First-principles data

A H–vacancy defect pair (Hᵢ–Va_B) in h-BN (space group P6₃/mmc, #194) (at the measured lattice, charge 0, spin 1, about C2v symmetry, nucleus: B with 3 N at 1.44 to 1.45 Å, 3.7 Å from the atom with the most spin, mean of 2 alike) was studied in PBEsol on HSE06 geometries, where its ¹¹B isotropic HFCC equals 4.75 MHz, its b(¹¹B) (A∥ = a + 2b) equals 0.91 MHz, its ¹¹B nuclear quadrupole coupling eQV_zz/h equals 3.41 MHz and its net unpaired spin inside the atomic Voronoi polyhedron equals 0.010 electrons.